Relaxed structures from a DFT study of these cases:
- HfCl4 adsorbed on a full inhibitor layer of trimethoxy(propyl)silane (bound by Si(nPr)(OMe)3 + H* → SiC5H13O2* + CH4O; 2.0 per nm²) on amorphous WO3 with 4.1 OH per nm² (a model of tungsten's native oxide)
- the reaction O-H* + HfCl4 → O-HfCl3* + HCl at a full inhibitor layer of trimethoxy(propyl)silane (bound by Si(nPr)(OMe)3 + H* → SiC5H13O2* + CH4O; 2.0 per nm²) on amorphous WO3 with 4.1 OH per nm² (a model of tungsten's native oxide)
- the reaction O-[C5H13O2Si]* + HfCl4 → O-HfCl3* + [C5H13O2Si]Cl at a full inhibitor layer of trimethoxy(propyl)silane (bound by Si(nPr)(OMe)3 + H* → SiC5H13O2* + CH4O; 2.0 per nm²) on amorphous WO3 with 4.1 OH per nm² (a model of tungsten's native oxide)
- HfCl4 adsorbed on a full inhibitor layer of trimethoxy(propyl)silane (bound by Si(nPr)(OMe)3 + H* → SiC5H13O2* + CH4O; 2.0 per nm²), less one molecule per cell, on amorphous WO3 with 4.1 OH per nm² (a model of tungsten's native oxide)
- the reaction O-H* + HfCl4 → O-HfCl3* + HCl at a full inhibitor layer of trimethoxy(propyl)silane (bound by Si(nPr)(OMe)3 + H* → SiC5H13O2* + CH4O; 2.0 per nm²), less one molecule per cell, on amorphous WO3 with 4.1 OH per nm² (a model of tungsten's native oxide)
- the reaction O-[C5H13O2Si]* + HfCl4 → O-HfCl3* + [C5H13O2Si]Cl at a full inhibitor layer of trimethoxy(propyl)silane (bound by Si(nPr)(OMe)3 + H* → SiC5H13O2* + CH4O; 2.0 per nm²), less one molecule per cell, on amorphous WO3 with 4.1 OH per nm² (a model of tungsten's native oxide)

They can include metastable forms and reference structures, such as a clean host or a free molecule. Learned potentials proposed many of the starting structures, and made any amorphous part.

A slab (C15Cl3H41HfO81Si3W24), relaxed in r2SCAN+rVV10 with the first 41 atoms held:
168
Lattice="13 0 0 -6.5 11.2583 0 0 0 30" pbc="T T F"
O 9.265 6.312 6
O 4.03 7.802 6.834
O 5.083 1.396 6.901
O 6.802 7.093 6.995
W 8.525 6.497 7.505
O 9.619 2.319 7.848
W 5.19 7.299 7.954
O -4.59 11.031 8.09
O 8.461 4.839 8.161
O -3.351 7.589 8.39
W 5.209 1.922 8.495
O -0.436 8.037 8.541
O 4.078 3.421 8.591
O 6.772 2.964 8.651
O 0 2.267 8.779
O 4.562 5.848 8.786
O 1.914 5.646 9.039
W 8.707 3.062 9.056
O 5.324 8.605 9.173
O 6.236 0.538 9.312
O -2.498 9.727 9.434
O 3.776 1.086 9.534
O 7.17 6.813 9.628
W -1.751 8.041 9.59
W 3.143 4.679 9.686
W -3.952 10.958 9.659
O -5.116 9.355 10.006
O -2.032 6.262 10.066
O 8.383 1.628 10.191
O 9.856 3.882 10.182
O 2.038 3.284 10.321
W 0.402 2.379 10.408
O 1.269 0.734 10.642
W 6.707 8.163 10.662
O -0.513 4.042 10.75
W 7.045 0.512 11.014
O 11.819 1.503 11.228
O 2.555 7.682 11.188
O 1.342 10.29 11.179
O 3.686 5.254 11.291
O -0.996 8.367 11.286
O 5.659 9.851 11.306
W -1.927 4.949 11.447
O 5.273 7.306 11.626
O 5.361 0.19 11.719
O -3.505 10.374 11.745
O 9.241 5.758 11.987
O 7.762 7.913 12.197
W 5.117 11.241 12.233
O -1 6.104 12.447
W 3.577 7.03 12.373
O 7.283 1.581 12.558
O 3.219 1.688 12.551
O 10.59 3.735 12.758
O 3.456 10.972 12.777
W 3.861 0.155 12.894
O 0.598 2.796 12.862
W -0.688 8.192 13.184
W 8.769 6.808 13.349
O -2.685 7.681 13.404
O 1.038 8.791 13.352
O 2.279 6.124 13.522
O 3.638 8.484 13.532
O 6.155 11.191 13.644
O -1.385 9.72 13.658
O 4.594 5.863 13.989
O 7.191 5.952 13.971
O 5.261 0.974 14.191
O 6.189 3.492 14.268
W 6.821 1.81 14.396
W 2.462 9.79 14.381
O -3.8 10.929 14.425
O 8.658 2.735 14.473
W 0.728 3.26 14.534
O 2.606 3.568 14.501
O 9.605 5.379 14.542
O 1.422 11.239 14.51
O 11.036 1.795 14.622
W 10.166 3.647 14.671
O -0.87 4.135 14.749
O -0.499 7.267 14.791
O -4.722 8.195 14.898
W 3.119 5.335 15.051
H -1.011 6.513 15.135
W 6.191 5.195 15.346
O 4.017 10.5 15.31
O 0.502 1.774 15.497
W -4.637 9.836 15.604
W 11.808 0.519 15.663
O 1.252 4.89 15.766
O 2.065 8.93 15.852
O 4.535 4.511 16.01
O 6.729 10.489 16.125
H -1.388 10.638 16.068
O 6.844 1.71 16.245
H 0.634 5.485 16.222
H -2.535 7.626 16.197
O 3.047 6.62 16.336
O 5.906 6.84 16.258
O 7.369 4.599 16.429
H 3.67 2.011 16.45
O 10.226 3.558 16.528
H 0.252 10.163 16.557
O -1.755 5.87 16.873
O -3.595 9.859 16.946
C -0.766 10.326 16.906
H -3.705 6.596 17.039
C -2.67 6.946 17.035
O 11.383 1.006 17.235
H -1.15 9.397 17.31
C 3.669 2.204 17.529
Si -1.917 4.436 17.643
H 3.004 3.045 17.726
O -0.415 3.847 17.748
Si 6.243 1.562 17.798
Si 6.077 7.342 17.792
Hf 2.551 7.981 17.775
O 5.71 0.04 17.945
H -2.45 7.495 17.95
O 7.474 8.191 17.868
H 3.302 1.314 18.048
O 4.967 2.556 17.998
Cl 0.341 7.284 18.034
O 4.826 8.479 17.995
H 0.62 2.116 18.11
Cl 2.173 10.189 18.578
H 8.503 1.734 18.657
C 0.171 2.938 18.668
H 6.901 5.297 18.663
H 6.21 9.854 18.738
H 5.173 5.332 18.756
H 4.525 10.382 18.762
H 9.103 4.791 18.923
H -3.969 9.013 18.905
C 5.188 9.549 18.938
C 7.522 2.052 19.025
C 6.063 5.931 18.982
H 7.544 3.147 19.053
C -4.773 8.304 19.084
H 0.946 3.458 19.235
C 10.129 4.54 19.221
H -0.567 2.526 19.36
H 8.646 7.336 19.357
H 10.053 3.532 19.645
Cl 2.998 6.772 19.788
H -2.3 6.531 19.876
H 7.603 8.663 19.905
H 5.065 9.179 19.957
H -0.228 5.219 20.174
C -2.375 5.523 20.295
H 7.15 0.404 20.368
C 7.268 1.488 20.428
C 6.151 6.171 20.498
H 6.319 1.876 20.812
H 7.16 6.491 20.767
H 5.475 6.973 20.801
C -1.032 5.156 20.909
H 9.339 1.404 21.041
H 6.488 4.097 21.012
H 4.792 4.578 21.043
H -3.131 5.578 21.086
H -1.048 4.142 21.318
C 5.807 4.908 21.276
C 8.394 1.821 21.399
H 8.525 2.903 21.501
H -0.778 5.84 21.72
H 8.203 1.413 22.393
H 5.877 5.072 22.353

A slab (C15H42O81Si3W24), relaxed in r2SCAN+rVV10 with the first 41 atoms held:
165
Lattice="13 0 0 -6.5 11.2583 0 0 0 30" pbc="T T F"
O 9.265 6.312 6
O 4.03 7.802 6.834
O 5.083 1.396 6.901
O 6.802 7.093 6.995
W 8.525 6.497 7.505
O 9.619 2.319 7.848
W 5.19 7.299 7.954
O -4.59 11.031 8.09
O 8.461 4.839 8.161
O -3.351 7.589 8.39
W 5.209 1.922 8.495
O -0.436 8.037 8.541
O 4.078 3.421 8.591
O 6.772 2.964 8.651
O 0 2.267 8.779
O 4.562 5.848 8.786
O 1.914 5.646 9.039
W 8.707 3.062 9.056
O 5.324 8.605 9.173
O 6.236 0.538 9.312
O -2.498 9.727 9.434
O 3.776 1.086 9.534
O 7.17 6.813 9.628
W -1.751 8.041 9.59
W 3.143 4.679 9.686
W -3.952 10.958 9.659
O -5.116 9.355 10.006
O -2.032 6.262 10.066
O 8.383 1.628 10.191
O 9.856 3.882 10.182
O 2.038 3.284 10.321
W 0.402 2.379 10.408
O 1.269 0.734 10.642
W 6.707 8.163 10.662
O -0.513 4.042 10.75
W 7.045 0.512 11.014
O 11.819 1.503 11.228
O 2.555 7.682 11.188
O 1.342 10.29 11.179
O 3.686 5.254 11.291
O -0.996 8.367 11.286
O 5.686 9.831 11.317
W -1.938 4.938 11.445
O 5.253 7.312 11.622
O 5.397 0.155 11.756
O -3.49 10.384 11.779
O 9.203 5.706 12.007
O 7.726 7.878 12.205
W 5.109 11.237 12.209
O -1.017 6.104 12.426
W 3.571 7.034 12.38
O 7.293 1.647 12.539
O 3.273 1.697 12.505
O 3.448 11.003 12.701
O 0.567 2.66 12.81
O 10.616 3.747 12.81
W 3.886 0.171 12.916
W -0.707 8.211 13.169
O -2.726 7.727 13.283
O 1.008 8.808 13.293
W 8.773 6.799 13.353
O 2.253 6.062 13.468
O 3.581 8.468 13.567
O -1.389 9.711 13.748
O 6.076 11.241 13.674
O 4.593 5.826 13.981
O 5.298 1.013 14.205
O 7.213 6.022 14.152
O 2.59 3.513 14.284
O 6.208 3.544 14.317
W 6.845 1.872 14.37
W 2.397 9.791 14.412
O 7.924 0.027 14.462
O 8.715 2.871 14.548
W 0.75 3.151 14.479
O -3.722 11.014 14.488
O 9.695 5.483 14.552
W 10.242 3.74 14.726
O -0.75 4.193 14.675
H -0.704 6.215 14.709
O -0.534 7.174 14.715
O 11.031 1.884 14.887
O -4.659 8.22 14.895
W 3.089 5.235 14.966
O 3.96 10.519 15.298
O 0.528 1.702 15.498
W 6.156 5.248 15.465
W -4.578 9.85 15.589
W 11.811 0.455 15.715
O 1.843 8.959 15.814
O 1.36 4.59 15.896
O 4.443 4.465 16.002
O 2.851 6.643 16.125
H 2.368 7.514 16.07
O 6.755 10.398 16.066
O 6.982 1.739 16.209
H 0.708 5.155 16.376
O 7.295 4.576 16.539
O 5.722 6.747 16.48
H -0.529 9.862 16.47
O 10.431 3.951 16.582
H -1.708 7.531 17.047
O -3.651 9.738 17.016
H -1.59 11.167 17.038
H 0.047 7.679 17.207
O -0.64 5.751 17.27
O 11.483 0.754 17.352
C -0.851 10.423 17.35
C -0.829 7.142 17.563
O 4.544 8.674 17.69
Si 6.971 1.378 17.812
Si -1.62 4.527 17.799
H 8.138 7.612 17.835
H 9.389 1.586 17.995
Si 5.163 7.197 17.983
H 3.094 10.075 18.021
O 0.278 11.027 17.98
O -0.618 3.302 18.131
H -1.334 9.751 18.059
H 1.3 2.628 18.304
H 4.06 5.036 18.338
O 5.657 2.181 18.357
H 7.331 9.065 18.482
C 8.541 1.849 18.636
H 2.971 6.367 18.626
H -0.937 7.296 18.639
C 3.721 9.394 18.596
H 8.54 2.941 18.701
H 1.091 4.335 18.741
C 7.599 8.026 18.692
C 0.634 3.342 18.792
C 3.992 6.018 18.818
H -3.088 6.116 18.911
O 6.452 7.25 18.984
H 3.831 1.926 19.243
C -2.639 5.159 19.204
H 3.066 8.726 19.168
H 4.332 9.977 19.291
H 9.516 4.491 19.381
C 4.89 1.813 19.489
H 8.262 8.008 19.559
H 5.069 0.775 19.786
H 0.514 3.058 19.841
H 8.685 0.125 19.921
C 8.727 1.213 20.02
H 10.88 1.418 20.001
H 5.126 2.468 20.332
C 4.22 5.868 20.328
H -0.96 5.964 20.333
H 3.081 4.035 20.534
C -1.836 5.326 20.502
H 5.202 5.422 20.502
H 7.891 1.486 20.675
C 10.042 1.622 20.672
H -1.436 4.354 20.806
H 4.257 6.853 20.805
H 10.048 2.691 20.894
H 2.154 5.494 20.877
C 3.136 5.026 20.99
H -3.048 6.9 21.368
H 10.21 1.088 21.611
C -2.678 5.907 21.631
H 9.452 5.275 21.825
H 3.322 4.896 22.058
H -2.107 5.993 22.557

A slab (C15Cl4H42HfO81Si3W24), relaxed in r2SCAN+rVV10 with the first 41 atoms held:
170
Lattice="13 0 0 -6.5 11.2583 0 0 0 30" pbc="T T F"
O 9.265 6.312 6
O 4.03 7.802 6.834
O 5.083 1.396 6.901
O 6.802 7.093 6.995
W 8.525 6.497 7.505
O 9.619 2.319 7.848
W 5.19 7.299 7.954
O -4.59 11.031 8.09
O 8.461 4.839 8.161
O -3.351 7.589 8.39
W 5.209 1.922 8.495
O -0.436 8.037 8.541
O 4.078 3.421 8.591
O 6.772 2.964 8.651
O 0 2.267 8.779
O 4.562 5.848 8.786
O 1.914 5.646 9.039
W 8.707 3.062 9.056
O 5.324 8.605 9.173
O 6.236 0.538 9.312
O -2.498 9.727 9.434
O 3.776 1.086 9.534
O 7.17 6.813 9.628
W -1.751 8.041 9.59
W 3.143 4.679 9.686
W -3.952 10.958 9.659
O -5.116 9.355 10.006
O -2.032 6.262 10.066
O 8.383 1.628 10.191
O 9.856 3.882 10.182
O 2.038 3.284 10.321
W 0.402 2.379 10.408
O 1.269 0.734 10.642
W 6.707 8.163 10.662
O -0.513 4.042 10.75
W 7.045 0.512 11.014
O 11.819 1.503 11.228
O 2.555 7.682 11.188
O 1.342 10.29 11.179
O 3.686 5.254 11.291
O -0.996 8.367 11.286
O 5.674 9.827 11.301
W -1.935 4.937 11.451
O 5.26 7.301 11.625
O 5.395 0.16 11.761
O -3.487 10.383 11.779
O 9.231 5.728 11.993
O 7.725 7.869 12.203
W 5.097 11.229 12.197
O -1.006 6.107 12.428
W 3.577 7.04 12.373
O 3.267 1.685 12.543
O 7.278 1.659 12.541
O 3.434 10.988 12.693
O 0.551 2.635 12.816
O 10.619 3.753 12.809
W 3.885 0.155 12.931
W -0.697 8.202 13.163
W 8.792 6.806 13.349
O -2.709 7.736 13.295
O 1.024 8.799 13.264
O 2.255 6.083 13.482
O 3.596 8.464 13.556
O -1.365 9.71 13.738
O 6.064 11.21 13.656
O 4.569 5.847 14.017
O 7.261 5.881 14.059
O 5.301 1.005 14.223
O 2.544 3.538 14.281
O 7.925 0.039 14.434
W 6.838 1.882 14.381
O 6.169 3.538 14.361
W 2.382 9.799 14.37
O 8.694 2.912 14.55
W 0.724 3.106 14.49
O -3.733 10.971 14.49
O 9.724 5.497 14.553
W 10.236 3.75 14.741
O -0.751 4.174 14.683
H -0.694 6.223 14.734
O -0.505 7.179 14.719
O 11.019 1.869 14.847
O -4.72 8.201 14.844
W 2.962 5.257 15.024
W 6.034 5.357 15.33
O 3.956 10.484 15.269
O 0.524 1.625 15.471
W -4.644 9.824 15.574
W 11.775 0.447 15.705
O 1.816 8.982 15.78
O 1.338 4.525 15.955
O 4.349 4.589 16.03
H 2.171 7.529 16.042
O 2.681 6.673 16.149
O 6.682 10.359 16.065
O 7.028 1.73 16.216
O 5.947 6.949 16.224
H -0.468 9.534 16.347
H 0.694 5.03 16.519
O 10.427 3.9 16.588
H -1.518 10.931 16.658
O 6.889 4.701 16.757
H -1.503 7.447 17.003
O -3.743 9.701 17.005
C -0.845 10.203 17.12
H 4.804 8.66 17.189
O 11.365 0.708 17.331
O -0.627 5.605 17.378
H 0.228 7.455 17.399
Cl 9.055 6.579 17.568
C -0.736 7.008 17.634
O -0.421 3.108 17.727
Si 6.831 1.209 17.767
Si -1.523 4.295 17.818
H 3.158 8.513 17.825
O 0.255 10.837 17.773
H -1.419 9.634 17.852
Hf 6.745 6.471 18.078
C 4.212 8.464 18.076
O 5.39 1.844 18.181
H 9.169 1.265 18.449
H 1.261 2.17 18.39
O 4.535 7.107 18.536
H -0.969 7.19 18.681
C 0.305 2.516 18.789
H 3.551 1.253 18.869
C 8.235 1.668 18.86
H 8.332 2.757 18.863
H 4.47 9.177 18.858
Cl 3.165 4.52 19.068
H 1.236 9.047 19.118
C 4.576 1.347 19.232
H -0.244 1.658 19.183
H 9.579 4.431 19.349
Cl 7.1 8.492 19.308
O 1.986 7.149 19.43
C -2.339 4.365 19.476
H 4.908 0.363 19.579
H 0.507 3.228 19.593
Si 3.435 6.452 19.642
H 10.849 3.376 19.914
Cl 6.609 4.913 19.865
C 1.526 8.397 19.946
H 4.592 2.046 20.071
H -2.251 6.418 20.117
H 7.818 0.067 20.25
C 8.01 1.144 20.288
C -1.882 5.449 20.462
H -0.787 5.517 20.484
H 2.292 8.907 20.537
H 0.657 8.215 20.582
H 7.104 1.599 20.703
H 10.107 1.009 20.817
C 9.178 1.418 21.225
H 5.147 6.848 21.328
H 9.318 2.49 21.366
C 4.075 6.639 21.371
H 3.608 7.537 21.795
H 4.29 4.557 21.872
H 9.497 5.138 21.859
C -2.411 5.192 21.867
H 9.015 0.971 22.208
H -2.033 4.247 22.263
H 2.74 5.226 22.329
C 3.812 5.444 22.296
H -2.119 5.987 22.556
C 4.336 5.688 23.704
H 5.412 5.877 23.686
H 3.855 6.557 24.159
H 4.156 4.828 24.351

A slab (C10Cl3H29HfO79Si2W24), relaxed in r2SCAN+rVV10 with the first 41 atoms held:
148
Lattice="13 0 0 -6.5 11.2583 0 0 0 30" pbc="T T F"
O 9.265 6.312 6
O 4.03 7.802 6.834
O 5.083 1.396 6.901
O 6.802 7.093 6.995
W 8.525 6.497 7.505
O 9.619 2.319 7.848
W 5.19 7.299 7.954
O -4.59 11.031 8.09
O 8.461 4.839 8.161
O -3.351 7.589 8.39
W 5.209 1.922 8.495
O -0.436 8.037 8.541
O 4.078 3.421 8.591
O 6.772 2.964 8.651
O 0 2.267 8.779
O 4.562 5.848 8.786
O 1.914 5.646 9.039
W 8.707 3.062 9.056
O 5.324 8.605 9.173
O 6.236 0.538 9.312
O -2.498 9.727 9.434
O 3.776 1.086 9.534
O 7.17 6.813 9.628
W -1.751 8.041 9.59
W 3.143 4.679 9.686
W -3.952 10.958 9.659
O -5.116 9.355 10.006
O -2.032 6.262 10.066
O 8.383 1.628 10.191
O 9.856 3.882 10.182
O 2.038 3.284 10.321
W 0.402 2.379 10.408
O 1.269 0.734 10.642
W 6.707 8.163 10.662
O -0.513 4.042 10.75
W 7.045 0.512 11.014
O 11.819 1.503 11.228
O 2.555 7.682 11.188
O 1.342 10.29 11.179
O 3.686 5.254 11.291
O -0.996 8.367 11.286
O 5.671 9.82 11.301
W -1.933 4.939 11.451
O 5.264 7.296 11.624
O 5.387 0.176 11.761
O -3.485 10.369 11.779
O 9.239 5.744 11.989
O 7.731 7.901 12.212
W 5.088 11.228 12.189
O -1.002 6.111 12.427
W 3.578 7.038 12.373
O 7.305 1.63 12.548
O 3.243 1.65 12.606
O 3.428 10.991 12.696
O 0.537 2.668 12.813
O 10.612 3.77 12.818
W 3.89 0.12 12.945
W -0.674 8.196 13.163
W 8.796 6.821 13.341
O -2.71 7.755 13.299
O 1.042 8.78 13.273
O 2.254 6.104 13.502
O 3.619 8.466 13.554
O 6.058 11.235 13.642
O -1.334 9.709 13.734
O 4.566 5.807 13.965
O 7.216 5.895 13.969
O 5.316 0.982 14.24
O 2.53 3.544 14.289
O 6.188 3.502 14.324
W 6.86 1.834 14.388
W 2.416 9.787 14.392
O 7.923 0.01 14.452
W 0.715 3.13 14.487
O -3.692 10.882 14.518
O 8.708 2.899 14.553
O 9.683 5.504 14.563
O -0.768 4.201 14.69
H -0.696 6.214 14.724
O -0.515 7.172 14.723
W 10.232 3.762 14.754
O 11.034 1.898 14.872
O 8.29 8.119 14.928
W 2.988 5.262 15.028
W 6.05 5.294 15.243
O 3.965 10.509 15.273
O 0.548 1.633 15.447
W -4.633 9.771 15.61
W 11.797 0.462 15.708
O 1.864 8.95 15.791
O 1.325 4.591 15.929
O 4.379 4.523 15.983
O 6.701 10.365 16.017
H 2.317 7.54 16.138
O 7.061 1.73 16.219
O 2.804 6.664 16.182
O 5.821 6.864 16.179
H -0.371 9.562 16.427
H 0.674 5.102 16.48
O 10.415 3.933 16.608
O 7.051 4.744 16.635
H -1.532 10.891 16.617
H -1.57 7.428 17.017
O -3.789 9.68 17.08
C -0.852 10.22 17.151
O 11.422 0.731 17.336
O -0.628 5.623 17.42
H 0.145 7.511 17.459
O -0.368 3.116 17.603
C -0.803 7.02 17.671
Si 6.685 1.301 17.773
Si -1.486 4.269 17.81
O 5.194 1.931 17.943
H -1.444 9.631 17.851
O 0.145 10.937 17.873
Hf 6.694 6.423 17.956
Cl 9.003 6.693 18.189
H 3.335 1.144 18.326
H 1.569 3.251 18.309
H 0.805 1.642 18.386
C 0.639 2.713 18.514
H 8.924 1.496 18.693
H -1.075 7.194 18.71
Cl 6.067 8.524 18.813
C 4.221 1.479 18.871
H 8.009 2.986 18.899
C 7.942 1.896 18.973
H 4.584 0.643 19.477
H 3.947 2.304 19.533
C -2.204 4.217 19.512
H 9.72 4.396 19.482
Cl 5.7 5.02 19.537
H 0.343 2.893 19.552
H 10.911 3.172 19.828
H -1.817 6.178 20.323
H 7.452 0.388 20.439
C 7.579 1.474 20.406
C -1.55 5.143 20.549
H -0.458 5.088 20.48
H 6.61 1.909 20.676
H 9.595 1.468 21.193
C 8.619 1.897 21.433
H 8.726 2.982 21.452
C -1.988 4.824 21.972
H 9.933 4.947 22.08
H -1.745 3.793 22.238
H 8.345 1.568 22.437
H -1.502 5.484 22.693

A molecule (C5ClH13O2Si), relaxed in r2SCAN+rVV10:
22
C5ClH13O2Si
Si -0.635 0.072 -0.24
C 1.765 -1.453 1.515
C 0.321 -1.932 1.591
C -0.708 -0.815 1.377
H 1.947 -0.64 2.221
H 2.46 -2.262 1.744
H 2.008 -1.078 0.518
H 0.159 -2.718 0.847
H 0.143 -2.392 2.567
H -1.724 -1.206 1.479
H -0.597 -0.049 2.154
C -2.357 1.657 -1.552
O -2.084 0.769 -0.477
H -1.717 2.542 -1.498
H -2.207 1.162 -2.516
H -3.397 1.969 -1.474
C 1.414 1.535 -1.34
O 0.566 1.167 -0.264
H 0.841 1.909 -2.192
H 2.076 2.325 -0.985
H 2.015 0.685 -1.67
Cl -0.287 -1.247 -1.806

A slab (C10Cl4H30HfO79Si2W24), relaxed in r2SCAN+rVV10 with the first 41 atoms held:
150
Lattice="13 0 0 -6.5 11.2583 0 0 0 30" pbc="T T F"
O 9.265 6.312 6
O 4.03 7.802 6.834
O 5.083 1.396 6.901
O 6.802 7.093 6.995
W 8.525 6.497 7.505
O 9.619 2.319 7.848
W 5.19 7.299 7.954
O -4.59 11.031 8.09
O 8.461 4.839 8.161
O -3.351 7.589 8.39
W 5.209 1.922 8.495
O -0.436 8.037 8.541
O 4.078 3.421 8.591
O 6.772 2.964 8.651
O 0 2.267 8.779
O 4.562 5.848 8.786
O 1.914 5.646 9.039
W 8.707 3.062 9.056
O 5.324 8.605 9.173
O 6.236 0.538 9.312
O -2.498 9.727 9.434
O 3.776 1.086 9.534
O 7.17 6.813 9.628
W -1.751 8.041 9.59
W 3.143 4.679 9.686
W -3.952 10.958 9.659
O -5.116 9.355 10.006
O -2.032 6.262 10.066
O 8.383 1.628 10.191
O 9.856 3.882 10.182
O 2.038 3.284 10.321
W 0.402 2.379 10.408
O 1.269 0.734 10.642
W 6.707 8.163 10.662
O -0.513 4.042 10.75
W 7.045 0.512 11.014
O 11.819 1.503 11.228
O 2.555 7.682 11.188
O 1.342 10.29 11.179
O 3.686 5.254 11.291
O -0.996 8.367 11.286
O 5.66 9.815 11.293
W -1.936 4.945 11.442
O 5.259 7.278 11.617
O 5.389 0.174 11.748
O -3.493 10.375 11.774
O 9.206 5.734 12.015
O 7.704 7.858 12.218
W 5.107 11.229 12.191
O -1.013 6.106 12.433
W 3.588 7.054 12.368
O 7.307 1.629 12.542
O 3.253 1.687 12.519
O 3.442 11.002 12.688
O 0.558 2.665 12.763
O 10.58 3.755 12.779
W 3.877 0.161 12.916
W -0.682 8.211 13.176
O -2.724 7.737 13.304
O 1.038 8.782 13.274
W 8.791 6.809 13.381
O 3.655 8.493 13.519
O 2.331 6.145 13.593
O 6.117 11.207 13.624
O -1.361 9.719 13.715
O 4.635 5.806 14.104
O 5.285 1 14.201
O 2.549 3.568 14.222
O 7.222 6.04 14.246
O 6.224 3.514 14.31
W 6.83 1.844 14.359
W 0.71 3.183 14.425
W 2.425 9.8 14.377
O -3.7 11.001 14.495
O 1.403 11.257 14.47
O 8.714 2.827 14.563
O -0.758 4.249 14.618
O 9.677 5.459 14.555
O 11.109 1.897 14.669
W 10.239 3.702 14.703
H -0.744 6.259 14.795
O -0.546 7.212 14.752
O -4.674 8.244 14.892
W 3.043 5.19 15.055
O 3.961 10.589 15.235
W 6.065 5.298 15.443
O 0.54 1.749 15.463
W 11.824 0.504 15.65
W -4.581 9.868 15.612
O 1.971 8.885 15.757
O 1.32 4.596 15.9
O 4.377 4.339 15.955
O 6.766 10.498 16.06
O 6.975 1.73 16.236
H 2.528 7.47 16.167
O 2.983 6.601 16.388
O 10.466 3.804 16.542
H 0.598 5.003 16.467
H 7.255 3.377 16.626
O 7.139 4.356 16.616
O 5.683 6.532 16.622
H -0.703 8.624 16.924
O -0.274 10.618 16.88
O -3.665 9.746 17.036
O 11.424 0.991 17.216
O -0.658 5.389 17.401
H 4.082 2.019 17.458
Si 6.814 0.712 17.569
C -0.445 9.416 17.627
H -2.742 7.185 17.678
Cl 4.603 9.119 17.718
H 0.735 6.821 17.877
H 8.557 6.815 17.857
H 2.548 11.093 17.895
Si -1.912 4.437 17.954
H 3.981 0.361 18.116
H 0.508 2.83 18.055
H 0.48 9.143 18.144
C 4.328 1.378 18.311
H 8.979 1.538 18.255
C 8.443 0.592 18.411
C 0.016 6.196 18.399
C -3.491 6.828 18.396
Hf 4.259 6.849 18.372
H -1.254 9.52 18.357
O 5.734 1.394 18.564
Cl 3.414 4.626 18.712
O -1.337 3.3 18.935
C 9.831 5.399 18.886
H -0.699 6.836 18.918
C -0.044 2.702 18.991
H 8.914 4.808 18.982
H 0.549 5.566 19.111
H -0.167 1.639 19.188
H 3.83 1.776 19.192
H -3.88 8.794 19.247
C -3.569 7.8 19.568
H 0.528 3.16 19.8
Cl 6.111 6.568 19.754
Cl 2.593 7.682 19.845
C 8.402 0.28 19.915
H -2.76 5.444 19.903
H -2.596 7.892 20.059
H 1.423 10.568 20.079
H 3.916 10.757 20.052
H -4.281 7.446 20.313
H 7.776 1.021 20.42
H 10.29 1.231 20.375
C 9.798 0.266 20.523
H 9.761 0.061 21.594
